DFT results

Im-3m W(110) on Immm Sr2PdO3(001), fit 2 by r²SCAN+rVV10 (remark: this method failed a lab check: work of separation) → ideal work of separation 1.81 J m-2
zinc sulfide (0001)A [P6_3mc] covered by hafnium ditelluride (0001) [P-3m1] by r²SCAN+rVV10 (remark: this method failed a lab check: work of separation) → ideal work of separation 0.218 J m-2
Y3GaO6(110) [Cmc2_1] covered by germanium telluride (11-20) [R3m] by r²SCAN+rVV10 → ideal work of separation 0.621 J m-2, shortest film–substrate distance 1.93 Å, interface dipole (ID) 1.88 eV
titanium disilicide (111) [Fddd] covered by pentamolybdenum trisilicide (100) [I4/mcm] by r²SCAN+rVV10 → ideal work of separation 3.69 J m-2, shortest film–substrate distance 2.40 Å, contact potential difference -0.338 eV
barium stannate (100) [Pm-3m] covered by InGaP2(100) [P-4m2] [zincblende (110)], lattice match 2 by r²SCAN+rVV10 → ideal work of separation 1.04 J m-2, shortest film–substrate distance 2.17 Å, interface dipole (ID) 0.734 eV
Ta3I7(001) [Cmce] covered by tantalum disulfide (0001) [P6_3/mmc] by r²SCAN+rVV10 (remark: this method failed a lab check: work of separation) → ideal work of separation 0.179 J m-2
boron nitride (110) [F-43m] covered by Sr3GeO(100) [Pnma] by r²SCAN+rVV10 → ideal work of separation 0.681 J m-2, shortest film–substrate distance 2.71 Å, interface dipole (ID) -1.55 eV
uranyl fluoride (0001) [R-3m] covered by lead sulfide (111) [Fm-3m] by r²SCAN+rVV10 → ideal work of separation 0.370 J m-2, shortest film–substrate distance 2.96 Å, interface dipole (ID) -2.41 eV
tungsten diselenide (0001) [P6_3/mmc] covered by TiPtGe(110) [F-43m] by r²SCAN+rVV10 → ideal work of separation 0.726 J m-2, shortest film–substrate distance 2.60 Å, interface dipole (ID) 0.218 eV
ScPtSb(110) [F-43m] covered by aluminum(110) [Fm-3m], lattice match 2 by r²SCAN+rVV10 (remark: this method failed a lab check: work of separation) → ideal work of separation 1.75 J m-2
LiGa(110) [Fd-3m] covered by LaPd3(110) [Pm-3m] by r²SCAN+rVV10 → ideal work of separation 2.77 J m-2, shortest film–substrate distance 2.44 Å, contact potential difference 0.0789 eV
calcium sulfide (100) [Fm-3m] covered by germanium dioxide (100) [P4_2/mnm] by r²SCAN+rVV10 → ideal work of separation 0.317 J m-2, shortest film–substrate distance 2.83 Å, interface dipole (ID) 0.556 eV
titanium carbide (100) [Fm-3m] covered by trivanadium silicide (100) [Pm-3n] by r²SCAN+rVV10 → ideal work of separation 3.32 J m-2, shortest film–substrate distance 2.00 Å, contact potential difference -0.243 eV
Pmn21 Cu2ZnSiS4(010) on Fd-3m ZnAl2S4(111) by r²SCAN+rVV10 → ideal work of separation 0.925 J m-2, shortest film–substrate distance 2.25 Å, interface dipole (ID) 0.223 eV
zinc oxide (0001)A [P6_3mc] covered by cadmium fluoride (111) [Fm-3m] by r²SCAN+rVV10 → ideal work of separation 1.33 J m-2, shortest film–substrate distance 1.95 Å, interface dipole (ID) 0.169 eV
R-3m SnSb2Te4(0001) on Fm-3m CdF2(111) by r²SCAN+rVV10 → ideal work of separation 0.312 J m-2, shortest film–substrate distance 3.04 Å, interface dipole (ID) -0.523 eV